Simulation summary

An ordered monolayer of the carboxylic acid C3H6O2 (R-COOH → RCOO* + ½ H2, R = ethyl) on (110) face of bare molybdenum (Γ = 4.09 molecules nm⁻², 2/cell) was studied in rev-vdW-DF2 (remark: not checked against measurements), where its φ (uncoated substrate) equals 4.85 eV.

An ordered monolayer of the thiol C12H26S (R-SH → RS* + ½ H2, R = dodecyl) on (111) face of bare copper (Γ = 4.55 molecules nm⁻², 1/cell) was studied in rev-vdW-DF2 (remark: not checked against measurements), where its φ (uncoated substrate) equals 5.08 eV.